Computed values

Formula & Space group & Functional & Undoped carriers of each sign (300 K) [per cm³] & Undoped carriers of each sign (600 K) [per cm³] & Undoped carriers of each sign (900 K) [per cm³] \\
\hline
tetragonal BaAl$_2$Si$_2$ & I4/mmm, no. 139 & HSE06 with spin–orbit coupling & 9.8e+20 & 9.9e+20 & 1e+21 \\